When Sr2UNpS6 (space group P21/c) is calculated with HSE, the calculated bandgap is 2.02 eV.
We ran r2SCAN + SOC on the magnesium vanadium oxide Mg₄VO₅ (space group I4/m, No. 87) and found that its V orbital magnetic moment (spin quantization axis along c) is -0.023 μ_B and its V orbital magnetic moment (spin quantization axis along a) is -0.022 μ_B.